First-principles data

GaAl3P3Sb [Amm2]
functional: r²SCAN
cell volume per atom: 23 A^3/atom